DFT results

Within DFT (r2SCAN), SrMnAl3 (space group Pm-3m) is found to have an electric field gradient Vzz at Sr of 0.00 ×10²¹ V/m², an electric field gradient Vzz at Mn of 0.00 ×10²¹ V/m², an electric field gradient Vzz at Al of -5.73 ×10²¹ V/m², a η of the EFG at Al of 0.00, an absolute value of the nuclear quadrupole coupling constant of aluminum of 20.3 MHz and a highest zero-field quadrupole resonance frequency of the Al nuclei of 6.09 MHz.
Within DFT (r2SCAN), SrPt4ZnSb (space group R-3) is found to have an electric field gradient Vzz at Zn of -8.38 ×10²¹ V/m², a η of the EFG at Zn of 0.00, an absolute value of the nuclear quadrupole coupling constant of zinc of 24.7 MHz, a highest zero-field quadrupole resonance frequency of the Zn nuclei of 7.42 MHz, an electric field gradient Vzz at Sb of -32.7 ×10²¹ V/m² and a η of the EFG at Sb of 0.00.
Pd4AuHgAs (space group P4/mmm) was studied in DFT (r2SCAN), where its electric field gradient Vzz at As equals 0.73 ×10²¹ V/m², its η of the EFG at As equals 0.00, its absolute value of the nuclear quadrupole coupling constant of arsenic equals 5.49 MHz and its highest zero-field quadrupole resonance frequency of the As nuclei equals 2.75 MHz.
Within r²SCAN+U, RbAcCuO3 (space group C2/m) is found to have an electric field gradient Vzz at Rb of -6.20 ×10²¹ V/m², a η of the EFG at Rb of 0.03, an absolute value of the nuclear quadrupole coupling constant of rubidium of 20.0 MHz, a highest zero-field quadrupole resonance frequency of the Rb nuclei of 10.0 MHz, an electric field gradient Vzz at Cu of 3.24 ×10²¹ V/m² and a η of the EFG at Cu of 0.05.
Within r²SCAN+rVV10, C16H12Ca3N2O16 (space group P-1) is found to have an electric field gradient Vzz at N of -9.08 ×10²¹ V/m², a η of the EFG at N of 0.30, an absolute value of the nuclear quadrupole coupling constant of nitrogen of 4.49 MHz and a highest zero-field quadrupole resonance frequency of the N nuclei of 3.70 MHz.
K2Fe(PO4)2 (space group P-3) was studied in r²SCAN+U, where its electric field gradient Vzz at P equals 1.27 ×10²¹ V/m² and its η of the EFG at P equals 0.88.
Within DFT (r2SCAN), K2ZrV2O8 (space group P-3) is found to have an electric field gradient Vzz at K of -2.65 ×10²¹ V/m², a η of the EFG at K of 0.00, an absolute value of the nuclear quadrupole coupling constant of potassium of 3.87 MHz, a highest zero-field quadrupole resonance frequency of the K nuclei of 1.93 MHz, an electric field gradient Vzz at Zr of -0.73 ×10²¹ V/m² and a η of the EFG at Zr of 0.00.
Sr2GaMoO6 (space group P21/c) was studied in r²SCAN+U, where its electric field gradient Vzz at Sr equals 2.42 ×10²¹ V/m², its η of the EFG at Sr equals 0.73, its absolute value of the nuclear quadrupole coupling constant of strontium equals 17.8 MHz, its highest zero-field quadrupole resonance frequency of the Sr nuclei equals 2.84 MHz, its electric field gradient Vzz at Ga equals 4.68 ×10²¹ V/m² and its η of the EFG at Ga equals 0.31.
Within DFT (r2SCAN), D022 Pd3In is found to have an electric field gradient Vzz at In of -1.64 ×10²¹ V/m², a η of the EFG at In of 0.00, an absolute value of the nuclear quadrupole coupling constant of indium of 30.6 MHz and a highest zero-field quadrupole resonance frequency of the In nuclei of 5.11 MHz.
Within DFT (r2SCAN), Zr3NiIr2Ga3 (space group P-62m) is found to have an electric field gradient Vzz at Zr of 6.49 ×10²¹ V/m², a η of the EFG at Zr of 0.35, an absolute value of the nuclear quadrupole coupling constant of zirconium of 27.6 MHz, a highest zero-field quadrupole resonance frequency of the Zr nuclei of 8.09 MHz, an electric field gradient Vzz at Ni of 3.87 ×10²¹ V/m² and a η of the EFG at Ni of 0.00.
CoNi7Si8 (space group P-1) was studied in DFT (r2SCAN), where its electric field gradient Vzz at Co equals 0.86 ×10²¹ V/m², its η of the EFG at Co equals 0.85, its absolute value of the nuclear quadrupole coupling constant of cobalt equals 8.74 MHz and its highest zero-field quadrupole resonance frequency of the Co nuclei equals 1.73 MHz.
Within r²SCAN+U, BaMnTeO6 (space group P312) is found to have an electric field gradient Vzz at Ba of -15.5 ×10²¹ V/m², a η of the EFG at Ba of 0.00, an absolute value of the nuclear quadrupole coupling constant of barium of 88.6 MHz, a highest zero-field quadrupole resonance frequency of the Ba nuclei of 44.3 MHz, an electric field gradient Vzz at Mn of 1.06 ×10²¹ V/m² and a η of the EFG at Mn of 0.01.